Computed values

sapphire (Al₂O₃), copper incorporated on the aluminum sublattice, total magnetic moment 1 μB for q = +1 and 2 μB for q = 0 by HISS (remark: the carrier changes its orbital on the way; such barriers missed their lab check, and real ones can be far lower) => Marcus barrier for hole capture in charge state 0 0.06 eV
indium gallium oxide (amorphous, 1 In per 5 Ga), O atom (neighbours Ga at 1.82 Å (which has 4 O), Ga at 1.89 Å (4 O), Ga at 2.12 Å (5 O); 2.59 Å from the defect) at an O vacancy (charge 0; the missing O was bonded to 3 Ga; nearest metals Ga at 1.4 Å, Ga at 1.7 Å, Ga at 2.1 Å, Ga at 3.1 Å and Ga at 3.6 Å) by r2SCAN with a full core hole (remark: such values missed their lab check; a learned potential made the glass) => O K-edge NEXAFS onset shift referenced to the same atom without the defect -1.32 eV, shift in the center of gravity of the O K-edge absorption relative to the same atom without the defect -0.01 eV